ordered Ga0.5Al0.5Sb0.75As0.25 (No. 5), (30-1) slab; r²SCAN; surface energy: 0.6 J/m2
MgFe2As2 (magnesium iron arsenide) (No. 115), (102) slab; r²SCAN (remark: may be polar); surface energy: 0.7 J/m2